Computed values

With r2SCAN, we obtain for La3 Si2 (P4/mbm) (elements: metals) (remark: another defect is cheaper) an E$_{form}$ of the lowest-energy stoichiometric antisite pair of 2.50 eV.
With r2SCAN, we obtain for As1 Au1 Ca2 (P2$_1$/m) (elements: metals) an E$_{form}$ of the lowest-energy stoichiometric antisite pair of 0.89 eV.
With r²SCAN+rVV10, we obtain for As1 Se2 Te1 (P1) an E$_{form}$ of the lowest-energy stoichiometric antisite pair of 0.94 eV.
With r2SCAN, we obtain for As1 Os1 P1 (Pbca) an E$_{form}$ of the lowest-energy stoichiometric antisite pair of 2.08 eV.
With r2SCAN, we obtain for Al1 Co4 Ni5 (Cmmm) (elements: metals) an E$_{form}$ of the lowest-energy stoichiometric antisite pair of 0.22 eV.
Calculations on W3TeS5 (P31m) (elements: metals) with r2SCAN yield an E$_{form}$ of the lowest-energy stoichiometric antisite pair of 7.98 eV.
With r2SCAN, we obtain for C1 Cu1 Ni3 (Pm$\bar{3}$m) (elements: metals) an E$_{form}$ of the lowest-energy stoichiometric antisite pair of 0.98 eV.
Calculations on Lu7As3Se6 (P-31m) (elements: metals) with r2SCAN yield an E$_{form}$ of the lowest-energy stoichiometric antisite pair of 11.09 eV.
Calculations on half-Heusler MnCoSb (elements: metals) with r2SCAN yield an E$_{form}$ of the lowest-energy stoichiometric antisite pair of 0.76 eV.
Calculations on Pr1 Si2 (I4$_1$/amd) (elements: metals) with r2SCAN (remark: another defect is cheaper) yield an E$_{form}$ of the lowest-energy stoichiometric antisite pair of 4.82 eV.
Calculations on Fe5ZnB2 (I4/mcm) (elements: metals) with r2SCAN yield an E$_{form}$ of the lowest-energy stoichiometric antisite pair of 1.07 eV.
With r2SCAN, we obtain for Mg1 N2 W1 (P$\bar{6}$m2) (elements: metals) an E$_{form}$ of the lowest-energy stoichiometric antisite pair of 5.67 eV.